DFT results

At the HISS level, V_O near the a-Al2O3/a-In3GaZn2O8 interface (1.4 Å into the amorphous Al2O3 from interface 2, total charge 0, reaction: the O vacancy + H2 → 2 H on its cations) (remark: one path at one site in one model; not checked against measurements) shows a reverse reaction barrier of 2.51 eV.
At the DFT (LDA) level, wurtzite GaN co-doped with Zn (12.5% of cation sites) and Zr (12.5% of cation sites) (stress-free, one quasi-random Ga36Zn6Zr6N48 cell) (remark: not checked against measurements) shows a basal-plane static dielectric constant at fixed strain of 11.13 and a static dielectric constant along c at fixed strain of 15.18.
According to r²SCAN+rVV10 with PBEsol's Born charges and ε∞, rutile TiO2 with 2 V for Ti and 2 N for O in 8 formula units (lowest arrangement found, stress-free, space group P1, the ideal rutile cell's axes a ≤ b, single domain at 0 K and fixed strain) (remark: this method missed its lab check; the cell is polar, so this may be a frozen ferroelectric's response; undoped rutile TiO2 comes out much too soft) has a smallest principal component of the static permittivity tensor of 72.0, an intermediate principal static dielectric constant of 82.7 and a highest principal value of the static permittivity tensor of 109.
At the DFT (LDA) level, 1L-Ga2S3 (α-In2Se3 type) (at +4% biaxial strain, in a form with sixfold metals and the middle anion centred (AbCaB), on the polar form's lattice) (remark: not checked against measurements) shows an energy relative to the polar phase of 504.17 meV per 5-atom cell.